First-principles data

| compound | space group | case | method | remark | result |
|---|---|---|---|---|---|
| N4 Nb1 Ta2 Zr1 | #65 | - | DFT (PBEsol) | - | density of states within about 0.2 eV of the Fermi level 0.385 states/eV per atom |
| Au1 Sn2 | #225 | on the lattice of AuGa2 | rSCAN | - | density of states within about 0.2 eV of the Fermi level 0.417 states/eV per atom |
| O1 Pt1 Te1 | #156 | - | WC | doubtful | density of states within about 0.2 eV of the Fermi level 0.094 states/eV per atom |
| Ag5CuSn2 | Pm | -3.6% uniaxial strain along [001], other dimensions held | DFT (PBE) | - | density of states within about 0.2 eV of the Fermi level 0.272 states/eV per atom; energy relative to the unstrained cell 10.15 meV/atom; uniaxial stress, positive in tension -5.110 GPa |